Simulation summary

1. MgTe in #166, temperature: 900, bands: hse06, carriers: electrons, doping: 19: AMSET without the carriers' screening of phonons (r²SCAN's bands fitted to HSE06's, with spin-orbit coupling) AMSET-calculated electron mobility μ_e at 900 K 12 cm²/Vs, AMSET-calculated n-type mobility at 900 K along the axis with the second-highest mobility 18 cm²/Vs, Fröhlich scattering fraction for electrons in the impurity-free crystal at 900 K 98 %, intrinsic electron–polar-phonon scattering rate at 900 K 265.0 per ps, electron drift mobility μ computed using AMSET at a carrier density of 10¹⁹ cm⁻³ and 900 K 12 cm²/Vs, AMSET n-type conductivity at 900 K for n = 10¹⁹ cm⁻³ 19 S/cm
2. Ti₂InC in #166, spin-orbit: if heavy: phonons alone in r²SCAN, at 300 K intrinsic (phonon-limited) resistivity ρ_e-ph at T = 300 K (r²SCAN plus SOC correction, if any) 13.92 μΩ-cm, electron λ_mfp (300 K, r2SCAN, any SOC correction applied) 14.4 nm
3. NaInSb₂ in #113: r²SCAN+rVV10 V/N 35 Å^3/atom
4. cubic GaP: full matrix elements in PBEsol, on HSE06's bands full-matrix-element hole mobility 260 cm²/Vs
5. Si(SO₄)₂ in #147: optB86b-vdW magnetization M 0.0 μB per atom
6. Bi2Ti2O7 in P32: r²SCAN crystal density 7.27 g/cc, energy relative to the most stable decomposition products 22 meV atom⁻¹, cohesive energy E_c 5.49 eV/atom
7. PtGe₂ in #58: phonons alone in r²SCAN, at 300 K electron mean free path λ at 300 K (r2SCAN) 6.8 nm
8. Sr₄Sb₂Te in #122: r²SCAN+rVV10 bulk modulus B 36 GPa
9. GeSiO4 in Cmmm: r²SCAN magnetization M 0.0 μB per atom
10. Li4Lu2HfPt9Be38 in Imm2: r²SCAN V/N 10 Å^3/atom
11. SrCaZnP2 in Cmc21: DD-r²SCANH with spin-orbit coupling theoretical band gap E_g 1.2 eV
12. Ni₂CrWO₈ in #51: r²SCAN theoretical minimum vertical gap between the valence and conduction bands 1.99 eV
13. BiCoNbO5 in Pbam: r²SCAN+U crystal density 6.94 g/cc
14. Li₂LuYFe₂H₁₂ in #115, temperature: 300: Boltzmann equation in r²SCAN average lattice thermal conductivity at 300 K (r2SCAN) 4.18 W/(m·K), lattice thermal conductivity along the least conductive direction at 300 K (BTE, r2SCAN) 3.74 W/(m·K), r2SCAN Boltzmann-transport lattice thermal conductivity anisotropy (highest/lowest direction) at 300 K 1.18, average frequency-normalised phonon broadening at 300 K at the r2SCAN level 3.6 %, proportion of κ_L due to wave-like phonon tunnelling at 300 K (Boltzmann equation, r2SCAN) 5.00 %
15. W₂B in #140, (112) face: r²SCAN work function φ 4.2 eV
16. FeAlV₂O₈ in #2: HSE06, on the structure from r²SCAN+U, of the electrons alone, at long wavelengths optical refractive index 2.219, linear birefringence 0.205